Calculated properties

Crystal  Symmetry  Theory  Result
Pr2BiO2  I4/mmm  r2SCAN  number of 5d electrons per praseodymium atom in filled states 1.4; DOS-weighted average of E − EF over occupied Pr 5d states -4.00 eV; number of 6s electrons per bismuth atom in filled states 1.8; DOS-weighted average of E − EF over occupied Bi 6s states -10.36 eV; number of 6p electrons per bismuth atom in filled states 3.8; DOS-weighted average of E − EF over occupied Bi 6p states -1.66 eV
PdAu2Bi  P4/mmm  r2SCAN  number of 4d electrons per palladium atom in filled states 9.4; DOS-weighted average of E − EF over occupied Pd 4d states -2.18 eV; number of 5d electrons per gold atom in filled states 9.7; DOS-weighted average of E − EF over occupied Au 5d states -4.39 eV; number of 6s electrons per bismuth atom in filled states 1.9; DOS-weighted average of E − EF over occupied Bi 6s states -11.00 eV
Pt5GaSn  P4/mmm  r2SCAN  number of 5s electrons per tin atom in filled states 1.4; DOS-weighted average of E − EF over occupied Sn 5s states -8.08 eV; number of 5p electrons per tin atom in filled states 2.7; DOS-weighted average of E − EF over occupied Sn 5p states -3.70 eV
ScMg4Zn5  P4/mmm  r2SCAN  number of 3d electrons per scandium atom in filled states 2.3; DOS-weighted average of E − EF over occupied Sc 3d states -1.54 eV; number of 3d electrons per zinc atom in filled states 10; DOS-weighted average of E − EF over occupied Zn 3d states -7.61 eV
Ti10CSb6  P-31m  r2SCAN  number of 3d electrons per titanium atom in filled states 3.1; DOS-weighted average of E − EF over occupied Ti 3d states -1.85 eV; number of 2p electrons per carbon atom in filled states 3.4; DOS-weighted average of E − EF over occupied C 2p states -3.64 eV; number of 5s electrons per antimony atom in filled states 1.5; DOS-weighted average of E − EF over occupied Sb 5s states -10.67 eV
Ba8Bi4O17  I4mm  r2SCAN  number of 2p electrons per oxygen atom in filled states 5.2; VBM-referenced center of mass of the occupied O 2p partial DOS -2.35 eV
Hf3Zr3FeGa2  P-62m  r2SCAN  number of 5d electrons per hafnium atom in filled states 3.0; DOS-weighted average of E − EF over occupied Hf 5d states -1.55 eV; number of 4d electrons per zirconium atom in filled states 3.1; DOS-weighted average of E − EF over occupied Zr 4d states -1.67 eV; number of 3d electrons per iron atom in filled states 6.9; DOS-weighted average of E − EF over occupied Fe 3d states -2.00 eV
PrNi2In  Pmma  r2SCAN  number of 5d electrons per praseodymium atom in filled states 2.4; DOS-weighted average of E − EF over occupied Pr 5d states -2.40 eV; number of 3d electrons per nickel atom in filled states 8.9; DOS-weighted average of E − EF over occupied Ni 3d states -1.77 eV; number of 5s electrons per indium atom in filled states 1.2; DOS-weighted average of E − EF over occupied In 5s states -5.97 eV
Na3Cr2MoO6  C2/m  r2SCAN+U  number of 3d electrons per chromium atom in filled states 4.1; VBM-referenced center of mass of the occupied Cr 3d partial DOS -2.51 eV; number of 4d electrons per molybdenum atom in filled states 4.1; VBM-referenced center of mass of the occupied Mo 4d partial DOS -2.71 eV; number of 2p electrons per oxygen atom in filled states 5.1; VBM-referenced center of mass of the occupied O 2p partial DOS -3.66 eV
NiFe5O8  C2/m  r2SCAN+U  number of 3d electrons per nickel atom in filled states 8.2; VBM-referenced center of mass of the occupied Ni 3d partial DOS -4.10 eV; number of 3d electrons per iron atom in filled states 5.8; VBM-referenced center of mass of the occupied Fe 3d partial DOS -6.44 eV; number of 2p electrons per oxygen atom in filled states 5.2; VBM-referenced center of mass of the occupied O 2p partial DOS -4.73 eV
AgGaAl4  P21/m  r2SCAN  number of 3p electrons per aluminum atom in filled states 2.1; DOS-weighted average of E − EF over occupied Al 3p states -4.57 eV
C15H12F3N3  P-1  r2SCAN+rVV10  number of 2p electrons per carbon atom in filled states 2.7; VBM-referenced center of mass of the occupied C 2p partial DOS -5.08 eV; number of 1s electrons per hydrogen atom in filled states 0.7; VBM-referenced center of mass of the occupied H 1s partial DOS -5.51 eV; number of 2p electrons per nitrogen atom in filled states 3.3; VBM-referenced center of mass of the occupied N 2p partial DOS -4.73 eV
FeGeF4  C2/c  r2SCAN+U+rVV10  number of 2p electrons per fluorine atom in filled states 5.7; VBM-referenced center of mass of the occupied F 2p partial DOS -5.21 eV
BaAg2Al  R-3m  r2SCAN  number of 5p electrons per barium atom in filled states 6.0; DOS-weighted average of E − EF over occupied Ba 5p states -14.15 eV; number of 4d electrons per silver atom in filled states 9.8; DOS-weighted average of E − EF over occupied Ag 4d states -5.20 eV; number of 3p electrons per aluminum atom in filled states 3.0; DOS-weighted average of E − EF over occupied Al 3p states -2.07 eV
Au7Al5  C2/m  r2SCAN  number of 5d electrons per gold atom in filled states 9.6; DOS-weighted average of E − EF over occupied Au 5d states -5.49 eV; number of 3p electrons per aluminum atom in filled states 2.3; DOS-weighted average of E − EF over occupied Al 3p states -4.56 eV
AgCu3Co4O12  Im-3  r2SCAN+U  number of 2p electrons per oxygen atom in filled states 4.9; DOS-weighted average of E − EF over occupied O 2p states -3.77 eV